First-principles data

Crystal  Method  Interatomic distance R(V-H) of the newly created bond in the first product [Å]  Mayer bond order of the first product's new vanadium–hydrogen bond  Hirshfeld charge of V in the first product [e]  Length of the newly formed Al–Cl bond in the second product [Å]  BO_Mayer(Al–Cl) of the new bond in product 2  Hirshfeld charge of the aluminum atom in the second product [e]
vapor-phase conversion of VOCl$_{3}$ and AlH(CH$_{3}$)$_{2}$ into VH(O)Cl$_{2}$ and Al(CH$_{3}$)$_{2}$Cl by exchange of ligands  ωB97X-D3(BJ)  1.59  0.93  0.46  2.11  1.14  0.58